Computed values

NaAcTe2 in R-3m
functional: r2SCAN
calculated band gap: 2.05 eV